Computed values

Q: What does r²SCAN give for Na3Ac2B3O9 (Amm2)?
A: The r2SCAN gap without the coupling is 4.12 eV.

Task: estimate the r²SCAN result for AuPdYCa (Amm2).
Answer: resistivity times mean free path along worst axis 21.8 ×10⁻¹⁶ Ω m²

Q: What does r²SCAN give for MgTeO4 (P21/c)?
A: The mean Bader charge (Mg) is 1.78 e, the mean Bader charge (Te) is 3.46 e and the mean Bader charge (O) is -1.31 e.

Q: What does r²SCAN give for barium cadmium diphosphate (P-1)?
A: The hole mass (at 25° from [1−10]) is 4.3 m_e, the hole mass (at 12° from [110]) is 8.0 m_e and the hole mass (normal to the ab plane) is 40 m_e.

Task: estimate the r²SCAN result for Ag2Mg5Ca (Immm).
Answer: bulk modulus 42 GPa

Q: What does r²SCAN give for Co6SrS8 (R-3)?
A: The nearest neighbours (Co–S) is 2.17 Å and the nearest neighbours (Sr–S) is 2.85 Å.

Task: estimate the r2SCAN shifted to the HSE06 gap result for Ba2NH (R-3m).
Answer: calculated onset above band gap 0.27 eV, onset of direct absorption at 10 per μm 2.82 eV, direct absorption at 589 nm 0.00 per μm and efficiency of an ideal solar cell 0.5 μm thick by direct absorption 14.5 %

Task: estimate the r²SCAN result for TiFeRh2 (P4/mmm).
Answer: mean Bader basin volume (Ti) 9.0 Å³, mean Bader basin volume (Fe) 11.1 Å³ and mean Bader basin volume (Rh) 17.5 Å³